Computed values

Al1 Ba2 Zn1 (space group R3m) / HSE06 / DOS near E_F (about ±0.2 eV) 0.929 states/eV per atom / mean magnitude of the group velocity on the Fermi surface 2.745 10⁵ m/s
Ru2PtAl3 (space group Cmmm), Ni substituting for Al (14-fold site), 1 in 12 / HSE06 / substitutional energy 2.88 eV
Ge7 Sn5 (space group P2), Vac_Ge^0 defect (site 2 of 4), 24-site supercell / LDA / DOS near E_F (about ±0.4 eV) 0.246 states/eV per atom
Li2SrO2 (space group P-3m1) / PBEsol / bulk modulus K 84 GPa